Compound & Symmetry & Method & Remark & TiSiO$_4$–SnSiO$_4$ mixing energy (P321 endmembers as reference) [meV/atom] \\
\hline
TiSnSi2O8 & P3 & PBE & doubtful: the cell and its end members may not have kept one structure & 4.359 \\